r2SCAN gives Li3 S5 Sc1 Zn2 [P3m1] a theoretical density of 3.04 g/cm3 and an E_coh per atom of 3.80 eV per atom.
r2SCAN gives K1 O6 Sb1 W1 [F4̄3m] a magnetic moment per atom of 0.00 μB/atom.
r2SCAN gives B2 Ba1 C4 [Ama2] a theoretical density of 3.69 g/cm3, an E_coh per atom of 6.71 eV per atom and a N(EF) of 0.00 per eV per atom.
HSE06 predicts that Al2 O8 P1 V1 [C2] has a calculated energy gap of 5.39 eV.
r2SCAN+rVV10 gives TcCo3P2 [Pmc21] a cell volume per atom of 11.1 Å³ per atom.
r2SCAN gives Al2 Ba3 Ge3 [Fdd2] a theoretical density of 4.41 g/cm3, a formation energy ΔEcp relative to the most competing phases of 61 meV atom⁻¹, an E_coh per atom of 3.66 eV per atom and a N(EF) of 0.13 per eV per atom.
Experimentally, CuI (F-43m) has a density of 5.63 g/cm³ (298 K) and a cohesive energy of 123 kcal/mol. r2SCAN+rVV10 gives γ-cuprous iodide [F4̄3m] a theoretical density of 5.91 g/cm3 and an E_coh per atom of 2.96 eV per atom.
PBE predicts that Ag1 Cs3 Sn4 [Ama2] has a magnetic moment per atom of 0.00 μB/atom.